Relaxed structures from a DFT study of B on Al's site at the As core of the 90° Shockley partial in AlAs (F-43m)

They can include metastable forms and reference structures, such as a clean host or a free molecule. Learned potentials proposed many of the starting structures, and made any amorphous part.

The defect in the dipole's cell (Al287As288B, charge -2), relaxed in r2SCAN:
576
Lattice="19.6482 -19.728 0.0167 22.0094 19.728 -0.0284 0 0 16.0645" pbc="T T T"
As 10.992 -10.299 0.013
Al 20.297 -9.461 0.005
As 20.347 -6.997 0.009
As 27.243 -6.991 0.012
Al 22.669 -6.159 0.007
Al 29.551 -6.191 0.029
Al 8.615 -6.129 0.011
As 8.52 -3.67 0.012
As 22.802 -3.7 0.012
As 29.613 -3.742 0.037
Al 18.222 -2.876 0.005
Al 25.126 -2.854 -0.002
As 18.589 -0.432 -0.001
As 25.465 -0.407 0.004
Al 7.926 0.405 0.034
Al 20.911 0.419 -0.007
As 35.535 2.535 -0.008
As 28.197 2.841 0.015
As 21.201 2.873 0.003
Al 23.534 3.711 0.005
Al 16.692 3.753 0.001
As 30.645 6.088 0.028
As 16.759 6.195 0.005
As 23.639 6.175 0.003
Al 32.989 6.924 -0.013
Al 19.055 7.003 0
Al 25.97 6.993 0.009
As 12.155 9.432 -0.014
As 19.069 9.455 -0.004
As 26.001 9.459 -0.002
Al 14.457 10.225 0.019
Al 21.366 10.293 -0.01
Al 28.331 10.278 0.003
As 28.301 12.746 -0.014
Al 16.724 13.465 -0.015
Al 23.625 13.578 -0.023
As 3.414 -0.411 0.059
Al 30.596 3.588 0.077
As 14.431 12.668 0.055
Al 31.922 -2.998 0.191
Al 13.981 0.612 0.255
As 32.471 -0.601 0.689
Al 11.653 0.604 1.361
As 34.887 -0.521 1.554
Al 12.197 -6.068 1.949
As 12.264 -3.58 1.858
Al 39.268 0.436 1.921
As 10.969 2.933 1.92
As 20.025 16.034 1.946
As 21.952 19.31 1.949
As 16.986 -16.838 2.001
Al 19.292 -16.016 2.006
As 19.174 -13.559 2.008
As 26.068 -13.52 1.99
Al 14.47 -12.792 2.002
Al 21.484 -12.736 2.01
As 14.475 -10.301 2.005
As 21.456 -10.277 2.011
As 28.346 -10.267 2
Al 16.811 -9.462 2.012
Al 30.663 -9.506 2.011
Al 9.834 -9.414 2.022
Al 23.763 -9.443 2.014
As 30.663 -7.073 2.019
As 16.861 -6.989 2.02
As 23.798 -6.987 2.016
As 9.846 -6.915 2.016
Al 19.2 -6.166 2.018
Al 26.11 -6.171 2.014
As 5.029 -3.664 2.014
As 19.337 -3.703 2.027
As 26.204 -3.714 2.014
Al 35.179 -2.984 1.954
Al 21.679 -2.862 2.017
Al 28.515 -2.915 2.027
Al 14.711 -2.822 1.989
As 28.8 -0.457 1.962
As 21.991 -0.409 2.024
Al 4.632 0.426 2.041
Al 17.555 0.402 2.041
Al 24.329 0.437 1.992
As 4.225 2.874 1.99
As 17.773 2.863 2.011
As 24.681 2.887 2.02
Al 34.225 3.478 1.955
Al 20.076 3.7 2.016
Al 27.052 3.69 2.021
Al 6.488 3.759 1.96
Al 13.236 3.795 1.972
As 34.159 6.01 1.968
As 13.297 6.232 2.004
As 20.183 6.161 2.009
As 27.135 6.162 2.02
Al 8.717 7.02 1.958
Al 15.608 6.985 2.011
Al 22.492 7.002 2.011
Al 29.487 6.955 2.034
As 15.617 9.427 2.019
As 29.517 9.447 2.012
As 22.523 9.467 2.001
Al 17.914 10.249 2.009
Al 24.84 10.297 2.003
As 17.877 12.698 2.002
As 24.809 12.762 1.989
Al 20.152 13.57 1.98
Al 27.131 13.599 1.994
Al 22.313 16.859 1.961
Al 32.955 -6.275 2.106
Al 7.356 -2.79 2.053
As 15.276 -0.425 2.068
As 31.76 2.762 2.126
As 32.926 -3.834 2.225
As 7.016 -0.341 2.173
Al 31.056 0.39 2.425
As 11.796 -0.388 3.68
Al 35.79 0.423 3.765
Al 11.206 -2.762 3.928
As 38.152 -0.417 3.906
Al 27.715 0.412 3.943
Al 9.864 3.786 3.95
As 20.443 -16.85 4.013
Al 22.743 -16.025 4.022
As 15.681 -13.565 4.012
As 22.63 -13.567 4.018
Al 18.006 -12.742 4.016
Al 24.929 -12.74 4.015
As 10.999 -10.298 4.018
As 17.985 -10.278 4.018
As 24.89 -10.288 4.019
Al 20.308 -9.455 4.02
Al 27.194 -9.488 4.012
Al 13.32 -9.414 4.005
As 27.193 -7.05 4.022
As 20.353 -6.994 4.022
As 13.343 -6.919 3.99
Al 29.51 -6.331 4.026
Al 22.671 -6.158 4.023
Al 15.705 -6.13 4.027
Al 8.688 -6.009 4.027
As 29.496 -3.915 4.017
As 36.295 -3.757 3.992
As 15.81 -3.661 4.041
As 22.798 -3.7 4.025
As 8.715 -3.49 4.034
Al 3.79 -2.868 4.012
Al 18.197 -2.858 4.035
Al 25.119 -2.87 4.021
As 3.431 -0.417 4.002
As 25.403 -0.414 4.014
Al 1.104 0.422 3.968
Al 14.096 0.389 4.043
As 28.213 2.846 4.046
As 14.325 2.863 3.968
As 21.208 2.877 4.029
As 35.466 2.857 3.982
As 7.561 3.015 3.996
Al 16.627 3.68 4.01
Al 23.537 3.718 4.026
Al 37.799 3.701 3.968
As 16.727 6.138 4.016
As 9.858 6.232 3.961
As 23.648 6.185 4.021
Al 33.001 6.926 3.985
Al 12.157 7.018 4.009
Al 19.031 6.967 4.017
Al 25.979 7.011 4.022
As 19.061 9.422 4.011
As 12.154 9.454 4.018
As 26.022 9.485 4.012
Al 14.471 10.206 4.033
Al 21.358 10.277 4.007
Al 28.356 10.325 4.011
As 21.316 12.739 3.988
As 28.361 12.814 4
Al 16.728 13.513 4.005
Al 23.621 13.566 3.994
As 23.496 16.024 3.972
Al 18.892 16.858 3.963
As 18.575 -0.414 4.099
Al 20.914 0.422 4.063
Al 30.63 3.619 4.122
As 30.65 6.107 4.063
As 14.462 12.638 4.063
Al 31.714 -3.043 4.223
Al 8.037 0.614 4.27
As 31.184 -0.632 4.745
Al 10.36 0.601 5.383
As 28.908 -0.604 5.827
As 34.84 -0.482 5.778
Al 39.325 0.428 5.919
As 10.976 2.936 5.938
As 16.96 -16.848 6.01
Al 19.277 -16.026 6.022
As 19.169 -13.564 6.027
As 26.062 -13.523 6.039
Al 14.517 -12.726 6.022
Al 21.482 -12.743 6.029
As 14.498 -10.253 6.014
As 21.451 -10.282 6.03
As 28.341 -10.273 6.023
Al 23.758 -9.452 6.026
Al 30.653 -9.498 6.046
Al 9.837 -9.413 6.028
Al 16.833 -9.441 6.026
As 16.88 -6.978 6.024
As 23.787 -6.998 6.033
As 9.846 -6.916 6.031
Al 19.218 -6.16 6.032
Al 26.1 -6.202 6.035
Al 12.195 -6.066 6.02
As 26.174 -3.752 6.038
As 5.002 -3.695 6.018
As 19.359 -3.701 6.033
As 12.253 -3.575 6.024
Al 28.488 -3.026 6.021
Al 21.702 -2.862 6.043
Al 35.141 -2.942 5.984
Al 7.318 -2.808 6.027
As 4.212 2.876 6.024
As 17.747 2.863 6.028
As 24.685 2.894 6.039
Al 13.265 3.726 5.984
Al 20.064 3.694 6.032
Al 27.042 3.704 6.034
Al 34.281 3.694 6.02
Al 6.485 3.755 6.031
As 13.289 6.18 6.005
As 20.175 6.158 6.03
As 27.136 6.173 6.033
As 34.202 6.16 6.006
Al 8.716 7.01 5.983
Al 15.598 6.962 6.024
Al 22.487 6.997 6.028
Al 29.48 6.989 6.048
As 15.618 9.404 6.034
As 22.517 9.461 6.019
As 29.513 9.47 6.025
Al 17.913 10.237 6.015
Al 24.836 10.286 6.02
As 17.886 12.686 5.998
As 24.797 12.748 6.007
Al 20.164 13.556 5.999
Al 27.119 13.576 6.004
As 20.051 16.016 5.972
Al 22.333 16.86 5.984
As 22.021 19.319 5.96
As 30.648 -7.062 6.056
Al 32.956 -6.309 6.08
As 32.931 -3.877 6.131
Al 14.672 -2.798 6.069
As 6.737 -0.408 6.101
As 22.059 -0.414 6.055
Al 4.457 0.413 6.059
Al 17.384 0.415 6.092
Al 24.387 0.44 6.051
As 31.95 2.836 6.132
As 14.996 -0.35 6.194
Al 32.636 0.449 6.359
As 10.212 -0.406 7.686
Al 35.991 0.399 7.751
Al 10.837 -2.787 7.937
As 38.285 -0.433 7.94
As 20.423 -16.853 8.039
Al 22.722 -16.024 8.044
As 15.682 -13.562 8.033
As 22.631 -13.561 8.04
Al 18.006 -12.738 8.039
Al 24.921 -12.696 8.034
As 10.996 -10.267 8.046
As 17.986 -10.271 8.039
As 24.902 -10.246 8.037
Al 13.332 -9.431 8.029
Al 20.311 -9.448 8.041
Al 27.214 -9.444 8.031
As 13.376 -6.955 8.008
As 20.359 -6.984 8.045
As 27.241 -6.991 8.045
Al 22.683 -6.151 8.048
Al 8.615 -6.131 8.047
Al 15.729 -6.15 8.036
As 36.304 -3.81 7.965
As 8.516 -3.671 8.049
As 15.866 -3.692 8.034
Al 3.806 -2.859 8.04
Al 18.231 -2.869 8.047
As 18.604 -0.426 8.043
As 25.612 -0.41 7.998
Al 20.933 0.42 8.048
Al 28.013 0.416 8.014
As 35.472 2.826 8.005
As 7.625 2.88 8.012
As 21.206 2.876 8.042
As 28.252 2.867 8.019
As 14.404 3.013 8.019
Al 23.538 3.714 8.048
Al 37.791 3.698 8.005
Al 9.881 3.769 7.954
Al 16.689 3.756 8.037
As 30.655 6.128 8.049
As 9.852 6.213 7.987
As 16.756 6.198 8.04
As 23.641 6.178 8.04
Al 12.158 6.99 8.015
Al 19.051 7.009 8.037
Al 25.975 6.99 8.047
Al 32.995 6.969 8.022
As 12.152 9.43 8.031
As 19.065 9.462 8.036
As 26.002 9.457 8.034
Al 14.466 10.197 8.041
Al 21.366 10.292 8.028
Al 28.332 10.281 8.04
As 28.299 12.749 8.022
As 21.319 12.75 8.02
Al 16.732 13.477 8.001
Al 23.625 13.577 8.017
As 23.505 16.035 8.005
Al 18.895 16.832 7.98
Al 29.553 -6.2 8.062
As 22.827 -3.688 8.053
As 29.619 -3.739 8.061
Al 25.162 -2.855 8.059
As 3.421 -0.413 8.105
Al 1.077 0.416 8.053
Al 7.917 0.402 8.072
Al 30.643 3.644 8.097
As 14.452 12.63 8.061
Al 31.948 -3.033 8.187
Al 13.976 0.613 8.288
As 32.54 -0.636 8.57
Al 11.649 0.604 9.394
As 34.828 -0.639 9.606
As 12.263 -3.58 9.892
As 16.953 -16.862 10.037
Al 19.263 -16.027 10.048
As 19.168 -13.565 10.046
As 26.065 -13.519 10.026
Al 14.476 -12.774 10.045
Al 21.481 -12.737 10.047
As 14.482 -10.286 10.042
As 21.461 -10.275 10.047
As 28.339 -10.264 10.037
Al 16.818 -9.453 10.049
Al 12.198 -6.067 9.986
Al 35.173 -3.058 9.983
Al 14.71 -2.819 10.022
Al 24.455 0.421 10.037
Al 39.236 0.401 10.039
As 4.223 2.873 10.03
As 10.969 2.933 9.954
As 17.773 2.869 10.044
As 24.711 2.88 10.044
Al 34.173 3.569 10.029
Al 6.486 3.76 9.996
Al 13.235 3.796 10.006
As 27.151 6.147 10.048
As 34.154 6.073 10.016
As 13.296 6.232 10.04
As 20.182 6.167 10.043
Al 8.714 7.022 9.994
Al 15.606 6.989 10.048
Al 22.492 7.006 10.048
As 29.52 9.446 10.048
As 22.521 9.471 10.041
Al 17.904 10.268 10.045
Al 24.84 10.297 10.04
As 17.857 12.722 10.043
As 24.805 12.763 10.03
Al 20.145 13.564 10.027
Al 27.128 13.598 10.034
As 20.019 16.017 10.013
Al 22.302 16.859 10.01
As 21.939 19.308 10.017
Al 30.649 -9.497 10.052
Al 9.838 -9.416 10.069
Al 23.77 -9.435 10.05
As 30.642 -7.062 10.067
As 16.87 -6.981 10.056
As 23.818 -6.977 10.054
As 9.848 -6.916 10.054
Al 32.957 -6.348 10.102
Al 19.211 -6.159 10.055
Al 26.131 -6.151 10.057
As 5.023 -3.665 10.058
As 19.358 -3.695 10.063
As 26.261 -3.692 10.066
Al 21.707 -2.855 10.061
Al 28.585 -2.882 10.092
Al 7.351 -2.791 10.091
As 15.275 -0.422 10.1
As 22.077 -0.406 10.05
As 28.955 -0.433 10.091
Al 4.618 0.423 10.095
Al 17.553 0.407 10.073
As 31.758 2.802 10.125
Al 20.077 3.706 10.051
Al 27.084 3.669 10.067
Al 29.499 6.955 10.077
As 15.613 9.43 10.06
As 32.945 -3.944 10.176
As 7.006 -0.342 10.215
Al 31.27 0.379 10.372
As 11.796 -0.389 11.711
As 37.916 -0.42 11.928
As 20.437 -16.852 12.048
As 15.648 -13.622 12.045
Al 17.976 -12.771 12.049
Al 24.934 -12.721 12.049
Al 13.319 -9.419 12.046
Al 27.215 -9.44 12.049
As 13.344 -6.923 12.026
Al 11.205 -2.762 11.961
Al 38.491 -2.822 12.015
Al 35.23 0.258 11.962
Al 1.058 0.413 12.046
As 35.364 2.752 12.01
As 14.326 2.864 11.999
As 7.565 3.017 12.028
Al 37.715 3.62 12.003
Al 16.626 3.685 12.043
Al 9.866 3.789 11.983
As 9.859 6.235 11.994
As 23.655 6.178 12.048
Al 12.156 7.024 12.042
Al 19.028 6.975 12.049
As 19.055 9.432 12.043
As 26.025 9.478 12.042
Al 21.351 10.285 12.047
Al 28.359 10.318 12.048
As 21.302 12.748 12.04
As 28.362 12.809 12.034
Al 23.61 13.571 12.033
As 23.478 16.028 12.023
Al 22.737 -16.02 12.056
As 22.635 -13.559 12.054
As 11.002 -10.309 12.069
As 17.977 -10.299 12.051
As 24.91 -10.263 12.054
Al 20.302 -9.462 12.054
As 20.361 -6.998 12.056
As 27.245 -6.989 12.063
Al 22.683 -6.152 12.06
Al 29.555 -6.188 12.076
Al 15.704 -6.131 12.061
Al 8.688 -6.012 12.064
As 15.812 -3.662 12.071
As 22.833 -3.694 12.062
As 29.627 -3.743 12.105
As 36.248 -3.731 12.077
As 8.715 -3.492 12.068
Al 3.774 -2.866 12.055
Al 18.199 -2.856 12.062
Al 25.165 -2.852 12.08
As 3.4 -0.416 12.056
As 18.588 -0.413 12.118
As 25.531 -0.408 12.069
Al 14.094 0.39 12.074
Al 20.934 0.419 12.07
As 28.226 2.838 12.095
As 21.217 2.876 12.052
Al 23.552 3.709 12.053
As 16.725 6.145 12.053
As 30.657 6.091 12.102
Al 33.006 6.91 12.058
Al 25.987 7.002 12.05
As 12.152 9.46 12.051
Al 14.467 10.217 12.076
As 14.444 12.647 12.107
Al 16.7 13.541 12.055
Al 31.928 -2.933 12.165
As 32.508 -0.571 12.202
Al 27.914 0.366 12.187
Al 30.626 3.596 12.166
Al 8.04 0.615 12.303
Al 10.364 0.604 13.413
Al 39.122 0.391 13.938
As 16.939 -16.868 14.029
Al 19.255 -16.038 14.045
As 14.487 -10.29 14.047
As 5.003 -3.697 14.048
As 10.98 2.938 13.969
Al 13.268 3.728 14.015
As 13.292 6.181 14.035
Al 8.72 7.023 14.013
As 22.518 9.458 14.049
Al 17.908 10.245 14.049
Al 24.837 10.283 14.048
As 17.87 12.693 14.036
As 24.798 12.745 14.036
Al 20.137 13.589 14.044
Al 27.118 13.575 14.035
As 19.995 16.056 14.025
Al 22.288 16.875 14.024
As 21.891 19.323 14.017
As 19.158 -13.574 14.057
As 26.067 -13.515 14.069
Al 14.49 -12.774 14.056
Al 21.473 -12.743 14.06
As 21.455 -10.28 14.062
As 28.349 -10.258 14.054
Al 16.819 -9.462 14.057
Al 30.655 -9.469 14.072
Al 9.837 -9.421 14.068
Al 23.765 -9.437 14.058
As 16.873 -6.994 14.054
As 23.812 -6.98 14.067
As 30.656 -7.031 14.087
As 9.846 -6.921 14.066
Al 32.956 -6.251 14.127
Al 19.21 -6.169 14.06
Al 26.128 -6.15 14.07
Al 12.194 -6.07 14.052
As 19.353 -3.709 14.058
As 26.261 -3.701 14.083
As 12.254 -3.579 14.054
Al 21.696 -2.867 14.061
Al 7.318 -2.807 14.057
Al 14.67 -2.799 14.097
Al 28.562 -2.795 14.095
Al 35.139 -2.847 14.112
As 6.74 -0.408 14.132
As 22.048 -0.419 14.066
As 29.166 -0.444 14.111
Al 4.462 0.416 14.089
Al 17.386 0.413 14.11
Al 24.377 0.428 14.055
As 4.218 2.88 14.051
As 17.749 2.862 14.055
As 24.688 2.886 14.066
Al 34.258 3.536 14.095
Al 20.067 3.691 14.054
Al 27.049 3.704 14.077
Al 6.489 3.763 14.06
As 34.197 6.05 14.069
As 20.177 6.156 14.055
As 27.134 6.173 14.066
Al 15.596 6.972 14.062
Al 22.49 6.993 14.054
Al 29.483 6.97 14.087
As 15.611 9.418 14.079
As 29.515 9.456 14.06
As 32.934 -3.818 14.193
As 14.997 -0.352 14.221
As 31.891 2.765 14.191
As 34.944 -0.363 14.329
Al 32.471 0.348 14.426
As 10.22 -0.405 15.714
Al 27.834 0.375 15.943
As 13.37 -6.969 16.038
As 36.28 -3.832 16.036
Al 10.84 -2.787 15.967
Al 38.465 -2.821 16.047
As 37.994 -0.337 16.023
B 35.942 0.34 15.997
Al 1.066 0.418 16.048
As 7.629 2.882 16.04
As 14.406 3.012 16.05
Al 37.77 3.63 16.031
Al 9.884 3.771 15.983
As 9.855 6.216 16.015
Al 12.161 6.992 16.042
As 21.318 12.754 16.04
As 23.503 16.036 16.021
As 20.427 -16.85 16.056
Al 22.726 -16.022 16.067
As 15.658 -13.617 16.064
As 22.632 -13.558 16.067
Al 17.984 -12.766 16.067
Al 24.922 -12.694 16.063
As 17.972 -10.294 16.068
As 24.904 -10.244 16.067
Al 13.323 -9.449 16.057
Al 27.215 -9.44 16.062
Al 15.722 -6.159 16.063
As 15.858 -3.7 16.062
Al 3.804 -2.857 16.062
